First-principles data

r2SCAN run on Cu2BeSiTe4 (space group Pc) finished: electronic contribution to the dielectric constant from r2SCAN = 9.94
r2SCAN+rVV10 run on CsNb19Sb5Te4 (space group P4mm) finished: formation enthalpy = -0.25 eV/atom
r2SCAN run on (010) La3BC2O surface (space group Cmcm) finished: surface formation energy = 0.83 J/m^2
r2SCAN run on KV2O5 (space group P21/c) finished: formation enthalpy = -2.57 eV/atom